Task: estimate the DFT-LDA result for Si substituting for Sb (3-fold site) in KV3Sb5 (P6/mmm) (1 in 15) (remark: doubtful: it includes the strain energy of another functional's geometry).
Answer: substitution energy 0.27 eV

Task: estimate the HSE06+D3(BJ) result for an antimony dopant on a tellurium site (Sb$_\text{Te}$) (site 2 of 2) in Mo$_{2}$SSe$_{2}$Te (Cm, no. 8) (1 in 4).
Answer: substitution energy 1.33 eV

Task: estimate the r²SCAN+D3(BJ) result for Cd substituting for Ga (site 4 of 6) in Ga6N3P2As (Pm) (1 in 12).
Answer: substitution energy 1.78 eV

Q: What does PET-MAD-S 1.6 (machine-learned potential) give for a germanium dopant on an aluminum site (Ge$_\text{Al}$) (next to 4 Rh and 4 Ru) in RuRhCoAl$_{3}$ (P4mm, no. 99) (1 in 12)?
A: The substitution energy is 1.12 eV.

Q: What does r²SCAN give for Fe substituting for Cu in GeCu2O4 (C2/c) (1 in 8)?
A: The substitution energy is -1.18 eV.

Task: estimate the TM result for an aluminum dopant on a zinc site (Al$_\text{Zn}$) in Sc$_{4}$AgZn$_{2}$In (R-3m, no. 166) (1 in 8) (remark: doubtful: it includes the strain energy of another functional's geometry).
Answer: substitution energy -0.19 eV

Task: estimate the r²SCAN result for Y substituting for Ca (8-fold site) in Ca4IrO6 (R-3c) (1 in 16).
Answer: substitution energy -2.06 eV

Q: What does SevenNet-l3i5 (machine-learned potential) give for an iron dopant on an aluminum site (Fe$_\text{Al}$) (4-fold site) in Hf$_{2}$Zr$_{2}$Al$_{2}$C$_{5}$ (Cm, no. 8) (1 in 6)?
A: The substitution energy is 1.43 eV.